First-principles data

compound, symmetry, system, functional, remark, result
K2LiAlH6, R-3m, "Mg on Al's site, site 3a at 0 0 0, in equilibrium with the phases into which the crystal would decompose", r²SCAN with HSE06 band edges, -, formation energy for EF in the middle of the band gap 1.17 eV
orthorhombic Mo2N(011) surface, Pmmn, Mo termination above MoN, r²SCAN, -, vertical relaxation of surface molybdenum (negative towards the centre of the slab) -0.46 Å
GaAs0.036N0.964, F-43m, configurationally random alloy, r²SCAN, -, enthalpy of mixing 49.3 meV atom⁻¹; regular-solution interaction parameter 2.813 eV per shared site; ρ 6.10 g/cm3; excess volume relative to Vegard's law -0.1 %
orthorhombic AlMn(001) surface, Pmma, Mn termination above 2 Al, r²SCAN, -, WF 4.38 eV
BiI3-type FeCl3(10-14) surface, -, Cl termination above FeCl2, r²SCAN+U+rVV10, -, surface energy 0.24 J m⁻²
tetragonal Ga3K2, I4/mmm, "V_K⁰ center, Wyckoff 4e, x = 0, y = 0, z = 0.39, potassium-rich growth conditions", r²SCAN, -, ΔEf 0.41 eV
orthorhombic HfCa2S4(010) surface, Cmmm, "a half layer of HfS2 termination above S, from the bulk band edges", HSE, -, IP 6.67 eV
monoclinic InMg2CuSe4(110) surface, Cm, "Cu termination above Se, from the bulk band edges", r²SCAN+rVV10, -, electron affinity 4.72 eV
rock-salt BaS, Fm-3m, electron self-trapping, r²SCAN+rVV10, no self-trapped carrier was found, polaron self-trapping energy 0.00 eV
alpha-quartz SiO2, P3221, As on Si's site next to a vacancy of O, PBE0, As_Si–v_O(+3) may not be converged; the host may rearrange around As_Si–v_O(+2); As_Si–v_O(+2) may not be converged; at or just beyond a band edge in HSE06, ε(3+/2+) − Ev 0.13 eV; Ec − ε(3+/2+) 8.42 eV
Sn2TeSe6, C2/m, "Er on Te's site, in the growth that favours it most", r²SCAN+rVV10 with HSE06 band edges, -, formation energy at the VBM for charge state 0 0.92 eV; formation energy at the VBM for charge state -1 0.93 eV
triclinic Zr3Lu4O12, P1, Lu_i center, r²SCAN with HSE06 band edges, further charges may be stable, "zero-phonon line (ZPL) for hole capture at q = +2 4.33 eV; structural relaxation energy after a defect of charge +2 captures a hole 0.93 eV; mean phonon energy ħω for hole capture at q = +2 63 meV; Huang–Rhys factor S (lower bound, hole capture, q = +2) 14.8; classical barrier height Eb for nonradiative h⁺ capture at q = +2 3.08 eV; emission peak energy for radiative hole capture in charge state +2 3.39 eV"
cubic GaP, F-43m, "migration of the silicon interstitial, zinc-blende, net charge 0", r²SCAN, -, migration barrier for 3D diffusion 0.90 eV
monoclinic YCN2F, P21/m, V_F center, r²SCAN with HSE06 band edges, -, "zero-phonon line (ZPL) for hole capture at q = 0 3.75 eV; structural relaxation energy after a defect of charge 0 captures a hole 1.19 eV; mean phonon energy ħω for hole capture at q = 0 47 meV; Huang–Rhys factor S (lower bound, hole capture, q = 0) 25.2; classical barrier height Eb for nonradiative h⁺ capture at q = 0 1.38 eV; emission peak energy for radiative hole capture in charge state 0 2.56 eV"
monoclinic Au2MgF8(11-1) surface, C2/m, "F termination above F, Au (out of AuF), F (out of AuF), F and Mg", r²SCAN+rVV10, -, vertical relaxation of surface fluorine (negative towards the centre of the slab) -2.42 Å
X1 phase Y2SiO5, -, electron self-trapping, r²SCAN, -, polaron self-trapping energy 0.55 eV; Ec − Et 1.48 eV; structural distortion energy ΔE_dist 0.93 eV